Task: estimate the r2SCAN+rVV10 result for a surface Ge atom (bonded to 3 Ge, and to Al of the adsorbate; 0.1 Å above the adsorbate-free surface's top heavy atom) beside the adsorbed product of the step Ge-H* + AlMe2(OiPr) → Ge-AlMe(OiPr)* + CH4 on hydrogen-passivated Ge(100)-2×1 surface with a single H on every dimer atom (coverage 0.78 per nm²) (remark: the product may have lower forms).
Answer: shortest Ge–Ge bond length 2.46 angstrom, upper end of the Ge–Ge bond-length range 2.51 angstrom and r(Ge_surf–Al_ads) 2.46 angstrom